Within RPBE on rescaled PBEsol geometries, F atom adsorption on the (0001) surface of elemental ruthenium [P6₃/mmc] (unreconstructed, with the A step (close-packed, with a square microfacet), on the vicinal (01-19) surface with terraces 10.5 Å wide on average, between A and B steps in turn, one F per 8.1 Å of step) (remark: not checked against measurements) is found to have an energy gain on moving from the preferred terrace site to the preferred step site (positive if more stable at the step) of 0.56 eV, a change in step energy per unit length on moving F from the terrace to the step of -69 meV/Å, a base-10 logarithm of the occupation of the most favourable step site relative to the most favourable terrace site (dilute Boltzmann approximation, 25 °C) of 9.5, a base-10 logarithm of the occupation of the most favourable step site relative to the most favourable terrace site (dilute Boltzmann approximation, 200 °C) of 6.0 and a base-10 logarithm of the occupation of the most favourable step site relative to the most favourable terrace site (dilute Boltzmann approximation, 400 °C) of 4.2.
O atom adsorption on the (100) surface of copper [Fm3̄m] (unreconstructed, with the step along [011], on the vicinal (9 -1 1) surface with terraces 11.4 Å wide, one O per 7.6 Å of step) was studied in DFT-PBEsol (remark: not checked against measurements; sensitive to the k-mesh; the binding is too near zero to tell its sign), where its energy gain on moving from the preferred terrace site to the preferred step site (positive if more stable at the step) equals 0.01 eV, its change in step energy per unit length on moving O from the terrace to the step equals -2 meV/Å, its base-10 logarithm of the occupation of the most favourable step site relative to the most favourable terrace site (dilute Boltzmann approximation, 25 °C) equals 0.2, its base-10 logarithm of the occupation of the most favourable step site relative to the most favourable terrace site (dilute Boltzmann approximation, 200 °C) equals 0.1 and its base-10 logarithm of the occupation of the most favourable step site relative to the most favourable terrace site (dilute Boltzmann approximation, 400 °C) equals 0.1.
A foreign Sn atom on the (110) crystal face of molybdenum [Im3̄m] (unreconstructed, with the step along [1-11], on the vicinal (5 4 -1) surface with terraces 11.5 Å wide, one Sn per 8.1 Å of step) was studied in RPBE on rescaled PBEsol geometries (remark: not checked against measurements), where its energy gain on moving from the preferred terrace site to the preferred step site (positive if more stable at the step) equals 0.21 eV, its change in step energy per unit length on moving Sn from the terrace to the step equals -26 meV/Å, its base-10 logarithm of the occupation of the most favourable step site relative to the most favourable terrace site (dilute Boltzmann approximation, 25 °C) equals 3.6, its base-10 logarithm of the occupation of the most favourable step site relative to the most favourable terrace site (dilute Boltzmann approximation, 200 °C) equals 2.3 and its base-10 logarithm of the occupation of the most favourable step site relative to the most favourable terrace site (dilute Boltzmann approximation, 400 °C) equals 1.6.